Calculated properties

Crystal	Symmetry	Case	Method	Remark	Result
In2AlP2As	P3m1	-	GFN1-xTB (tight binding)	-	compression modulus 62 GPa
MnNi5Ga2	I4/mmm	-	DFT-LDA	not the ground state	DOS within ~0.2 eV of E_F 0.723 states/eV per atom; spin polarization P close to the Fermi level -23.14 %; maximum atom-resolved spin moment 3.180 μB
C22H24S2	P-1	at 2 GPa	DFT-LDA	doubtful: the result may owe much to the strain of another method's geometry	harmonic average of the effective mass of holes over crystal directions 2.276 m_e
Ag2MgSiO4	I-4	on the lattice of Ag2CdSiO4	r2SCAN meta-GGA	-	nearest-neighbor distance averaged over all atoms 1.925 Å; avg. NN distance at the Mg site (4 neighbors) 2.013 Å
Pt2Cu7	P-31m	-	DFT (PBEsol)	-	formation energy from the elements -0.1 eV per atom
TaNb2VO10	Cm	at 8 GPa	r2SCAN0	-	theoretical E_g^dir 3.893 eV
Mg6Te5Se	C2/m	-	TASK	-	theoretical band gap 2.3 eV
OsFeP2	P21/m	-	PET-OMat-S (machine-learned potential)	-	frequency of the lowest Γ-point optical mode (negative values denote imaginary frequencies) 89.77 cm⁻¹